the aqueous equilibrium [Sn(OH)4(H2O)2] + NH3 ⇌ [Sn(NH3)(OH)4(H2O)] + H2O by r²SCAN-D4/SMD//B3LYP-D4 with no outer waters (remark: not checked against measurements, and ωB97M-V/SMD's mean absolute error on binding constants is 8.1 log units) => log K at 25 °C 5.6
aqueous equilibrium [Hf(OH)2(H2O)6]²⁺ + HSO4⁻ + H⁺ ⇌ [Hf(SO4)(H2O)7]²⁺ + H2O, ligand, in any protonation state: sulfate by PBE0-D3(BJ)/SMD//B3LYP-D4 with no outer waters and a literature proton hydration energy (remark: not checked against measurements, and ωB97M-V/SMD's mean absolute error on binding constants is 8.1 log units) => log K at 25 °C 6.1
solution-phase reaction HF + [SnF4(OH)2]²⁻ → H2O + [SnF5(OH)]²⁻ (solvent: water) by ωB97M-V/C-PCM//B3LYP-D4 with no outer waters (remark: not checked against measurements, and ωB97M-V/SMD's mean absolute error on binding constants is 8.1 log units) => log K at 25 °C 9.4
aqueous equilibrium [SiO2(OH)2]²⁻ + C2H5NO2 + H2O ⇌ [Si(C2H4NO2)(OH)5]²⁻, ligand, in any protonation state: glycinate by PBE0-D3(BJ)/SMD//B3LYP-D4 with 12 explicit outer waters (remark: not checked against measurements, and ωB97M-V/SMD's mean absolute error on binding constants is 1.8 log units) => log K at 25 °C -11.2
binding of HF to [Sb(OH)3] in water to give [SbF(OH)2(H2O)] by PBE0-D3(BJ)/SMD//B3LYP-D4 with no outer waters (remark: not checked against measurements, and ωB97M-V/SMD's mean absolute error on binding constants is 8.1 log units) => log K at 25 °C 4.8
the aqueous equilibrium [WO2(OH)2(H2O)2] + C2H2O4 ⇌ [WO(C2O4)(OH)2(H2O)] + 2 H2O, ligand, in any protonation state: oxalate by r²SCAN-D4/SMD//B3LYP-D4 with no outer waters (remark: not checked against measurements, and ωB97M-V/SMD's mean absolute error on binding constants is 8.1 log units) => log K at 25 °C 5.1
formation of [Ge(H3SiO4)(OH)4]⁻ and H2O from [Ge(OH)5]⁻ and H4SiO4 in aqueous media, ligand, in any protonation state: silicate by PBE0-D3(BJ)/SMD//B3LYP-D4 with no outer waters (remark: not checked against measurements, and ωB97M-V/SMD's mean absolute error on binding constants is 8.1 log units) => log K at 25 °C 2.9
formation of [NbOF3(OH)(H2O)]⁻ and H2O from [NbOF2(OH)2(H2O)]⁻ and HF in aqueous media by ωB97M-V/SMD//B3LYP-D4 with 12 explicit outer waters plus a DLPNO-CCSD(T) correction found without them (remark: not checked against measurements, and ωB97M-V/SMD's mean absolute error on binding constants is 1.8 log units) => log K at 25 °C 4.2
reaction of [WO2(OH)2(H2O)2] with C4H6O6 in water to give [WO(C4H4O6)(OH)2(H2O)] and 2 H2O, ligand, in any protonation state: L-tartrate by LC-ωPBE-D3(BJ)/SMD//B3LYP-D4 with no outer waters (remark: not checked against measurements, and ωB97M-V/SMD's mean absolute error on binding constants is 8.1 log units) => log K at 25 °C 5.4
aqueous complexation equilibrium SbCl(OH)5⁻ + H⁺ + Cl⁻ = SbCl2(OH)4⁻ + H2O by ωB97M-V/SMD//B3LYP-D4 with 12 explicit outer waters plus a DLPNO-CCSD(T) correction found without them (remark: not checked against measurements, and ωB97M-V/SMD's mean absolute error on binding constants is 1.8 log units) => log K at 25 °C 1.0
ligand-exchange equilibrium [TiF(OH)3(H2O)2] + HF ⇌ [TiF2(OH)2(H2O)2] + H2O in water by ωB97M-V/SMD//B3LYP-D4 with no outer waters (remark: not checked against measurements, and ωB97M-V/SMD's mean absolute error on binding constants is 8.1 log units) => log K at 25 °C 10.3, ΔG° of reaction at 25 °C -59.1 kJ/mol
ligand-exchange equilibrium [Si(OH)4] + H4SiO4 ⇌ [Si(H3SiO4)(OH)3] + H2O in water, ligand, in any protonation state: silicate by ωB97M-V/SMD//B3LYP-D4 with 12 explicit outer waters (remark: not checked against measurements, and ωB97M-V/SMD's mean absolute error on binding constants is 1.8 log units; a structure keeps a stray imaginary mode) => log K at 25 °C 1.0, ΔG° of reaction at 25 °C -6.0 kJ/mol
solution-phase reaction C6H5NO2 + [SiO2(OH)2]²⁻ → H2O + [SiO2(C6H4NO2)(OH)]²⁻ (solvent: water), ligand, in any protonation state: picolinate by ωB97M-V/SMD//B3LYP-D4 with 12 explicit outer waters plus a DLPNO-CCSD(T) correction found without them (remark: not checked against measurements, and ωB97M-V/SMD's mean absolute error on binding constants is 1.8 log units) => log K at 25 °C -8.2
binding of H3PO4 to [MoO2(OH)2(H2O)] in water to give [MoO2(H2PO4)(OH)(H2O)2], ligand, in any protonation state: phosphate by r²SCAN-D4/SMD//B3LYP-D4 with no outer waters (remark: not checked against measurements, and ωB97M-V/SMD's mean absolute error on binding constants is 8.1 log units) => log K at 25 °C 1.3
solution-phase reaction HF + [SnF(OH)5]²⁻ → H2O + [SnF2(OH)4]²⁻ (solvent: water) by r²SCAN-D4/SMD//B3LYP-D4 with no outer waters (remark: not checked against measurements, and ωB97M-V/SMD's mean absolute error on binding constants is 8.1 log units) => log K at 25 °C 10.9
ligand-exchange equilibrium [Ge(OH)4] + C2H6O2 ⇌ [Ge(C2H5O2)(OH)3] + H2O in water, ligand, in any protonation state: ethylene glycol by LC-ωPBE-D3(BJ)/SMD//B3LYP-D4 with no outer waters (remark: not checked against measurements, and ωB97M-V/SMD's mean absolute error on binding constants is 8.1 log units) => log K at 25 °C -1.9